DFT results

| crystal | symmetry | theory | remark | result |
|---|---|---|---|---|
| KCuZrSe<sub>3</sub> | Cmmm, orthorhombic | a calculation of effective masses (r²SCAN on HSE06's structure, without spin-orbit coupling) | or more | hole mass in the heaviest direction 50 mₑ |
| RbAl<sub>3</sub>P<sub>6</sub>O<sub>20</sub> | C222<sub>1</sub>, orthorhombic | r²SCAN, quasi-harmonic to first order | - | thermal expansion along c at 300 K by r2SCAN 5.2 10⁻⁶/K |
| AuAlGeSe<sub>4</sub> | I-4, tetragonal | r²SCAN+rVV10 | - | volume 24.4 Å³/atom |
| CoSCl<sub>6</sub> | R-3, rhombohedral | r2SCAN meta-GGA | - | depth of absorption at 30.4 nm by TDDFT 123.2 nm; depth of absorption at 58.4 nm by TDDFT 8.1 nm; reflectance at 30.4 nm by TDDFT 0.47 %; reflectance at 58.4 nm by TDDFT 13.8 %; depth of absorption at 30.4 nm over that at 58.4 nm 15.3 |